Calculated properties

hexagonal Fe2 Ga1 Te1 (P6_3/mmc)
functional: DFT-PBEsol
remark: the magnetic order is undecided
maximum magnetic moment on an individual atom: 1.94 Bohr magnetons
magnetisation μ_0M: 0.00 T
modulus of the electron spin polarization P(E_F): 0.00 %
ferromagnetic stabilization energy relative to the lowest competing magnetic order: -1 meV per magnetic atom

rhombohedral Hf1 O6 Sr2 Zr1 (R-3)
functional: PBE0
calculated direct band gap: 6.33 eV
calculated fundamental gap including spin–orbit effects: 6.25 eV
theoretical density: 6.52 g/cm³

CrSb2O6 (P-3)
functional: r²SCAN+U
compression modulus: 177 GPa

cubic Ca3 N3 Th1 (Pm-3m)
functional: r²SCAN+rVV10
surface energy of the most stable facet and termination: 0.81 J/m^2
work function Φ for the most stable facet and termination: 2.83 eV